Compound; Case; Theory; Remark; 0/-2 CTL referenced to the VBM of amorphous Hf0.5Zr0.5O2 [eV]
interstitial O near the interface of amorphous Hf0.5Zr0.5O2 on amorphous SiO2; 1.2 Å into the amorphous Hf0.5Zr0.5O2 from interface 1, bonded to 3 Zr at charge +1, bonded to 3 Zr at charge -2; TASK; "one site in one model; the glass itself may hold the carrier; includes a wider rearrangement of the stack; the defect moves or rebonds away from this site; not converged with the cell's size; the same calculation in HSE06 missed its lab check"; 0.87